{"formula": "AuCu2S2", "sg": "I4/mmm, #139", "xc": "MS0", "cell volume per atom [Å^3/atom]": 17.2}
{"formula": "Au4AgIn", "sg": "Cmmm, #65", "xc": "DFT (PBEsol)", "E_f [eV atom⁻¹]": -0.09}
{"formula": "AgAuIn4", "sg": "P-3m1", "case": "2 + 2 superlattice", "xc": "r2SCAN meta-GGA", "D_calc [g/cm³]": 9.171, "mean NN distance [Å]": 2.859, "a-axis lattice constant [Å]": 3.505, "cell length c [Å]": 26.01, "average distance d_avg from Ag to the 6 nearest atoms [Å]": 2.888, "average distance d_avg from Au to the 6 nearest atoms [Å]": 2.830}
{"formula": "Sc2C3N6", "sg": "C2/m", "xc": "DFT (PBEsol)", "cell volume per atom [Å^3/atom]": 10.7}